Crystal & Space group & Case & Method & Result \\
\hline
Al2SbP & I-42d & - & SevenNet-0 (machine-learned potential) & ΔE$_{mix}$ vs. P42/mnm AlP and P42/mnm AlSb 69.59 meV/atom \\
monoclinic HfTi$_5$C$_3$ & C2/m, no. 12 & neutral C vacancy (site 4 of 4), 36-atom simulation cell & mBEEF & DOS near E$_F$ (about ±0.4 eV) 0.692 states/eV per atom \\